Computed values

formula  symmetry  functional  remark  ΔHf [eV/atom]
trigonal In4AsSb3  P3m1  PBEsol  -  -0.1
hexagonal MoWTe4  P-6m2  LDA  doubtful: it includes the strain energy of another functional's geometry  -0.2
HfNb2N3  P-3m1  PBEsol  -  -1.4
trigonal Re2S3Se  P3m1  MACE-MPA-0 (machine-learned potential)  doubtful: it includes the strain energy of another functional's geometry  -0.2